First-principles data

| Crystal | Case | Functional | Remark | Result |
|---|---|---|---|---|
| Si–Si bond cleavage by water in the Si cluster model Si(SiH3)2(OH)-SiH3 in the aqueous phase | no further explicit waters, etchant at 1 mol/L, direct path with no adduct | ωB97M-V/SMD//B3LYP-D4 | this method missed its lab check; a structure keeps a stray imaginary mode | relative Gibbs energy of the pre-reactive complex (25 °C, separated reactants as zero) 7.8 kJ/mol |
| fluorine-on-oxygen substitutional defect in amorphous indium-gallium-zinc oxide (In:Ga:Zn molar ratio of 1:3:2) | O site with Ga–O = 1.82 Å and Zn–O = 1.99, 2.00, 2.02 Å before defect formation | DD-PBE0 | a learned potential made the glass; not checked against measurements; one site in one model | energy of reaction of ½F2 with the oxygen vacancy of charge 0 to give a filled site of charge +1 (Fermi level at the bottom of the conduction band, negative if energetically favourable) -3.87 eV; energy of reaction of ½F2 with the oxygen vacancy of charge +2 to give a filled site of charge +1 (Fermi level at the bottom of the conduction band, negative if energetically favourable) -5.21 eV |
| Cu2O(100) with 5.6 bridging OH per nm² (a model of copper's native oxide) | reaction O-H* + Ru(PhEt)(Et-chd) → O-Ru(PhEt)(Et-chd·H)* (Ru(PhEt)(Et-chd) = (1-ethyl-1,4-cyclohexadiene)(ethylbenzene)ruthenium), 1.43 nm² cell | rev-vdW-DF2//r2SCAN+rVV10 | r2SCAN+rVV10 missed its lab check on barriers; a lower path may exist; crowded by its periodic images | Ea from the adsorbed state 1.62 eV |
| gaseous Mo(NtBu)Cl2 | name: (tert-butylimido)dichloromolybdenum | ωB97M-V without VV10//ωB97X-D3(BJ) | not checked against measurements | mean electronic polarisability at zero frequency 19.5 Å³ |